Calculated properties

Within HSE06 ΔSCF, a Si atom (bonded to 3 N at 1.73 to 1.76 Å and 1 Si at 2.38 Å; 1.5 Å from the defect's centre; 2.7 Å into the amorphous Si4O5N2 from the interface) at an O vacancy (charge 0; 1.3 Å into the amorphous Si4O5N2 from the interface) in a stack of Si4O5N2/Si(001) stack (remark: atoms' shifts narrowly missed their lab check; one small model of the interface; the frozen core made Si's shifts 12% too large in test molecules) is found to have a defect-induced shift in the Si 2p binding energy of the same atom of -0.82 eV.
Within PBEsol ΔSCF on HSE06 geometries, a Si atom (bonded to 3 Si at 2.37 to 2.40 Å and 1 Ge at 2.39 Å; 2.5 Å into the Si0.75Ge0.25 from the interface) in a stack of SiO2/Si0.75Ge0.25(110) system with the in-plane lattice parameter fixed to that of Si (remark: atoms' shifts narrowly missed their lab check; one small model of the interface; the frozen core made Si's shifts 12% too large in test molecules) is found to have a silicon 2p binding energy minus its average over the interior of the Si0.75Ge0.25 of 0.11 eV, an initial-state contribution to the Si 2p core-level shift relative to the mean line inside the Si0.75Ge0.25 of 0.09 eV and a final-state contribution to the Si 2p core-level shift relative to the mean line inside the Si0.75Ge0.25 of 0.02 eV.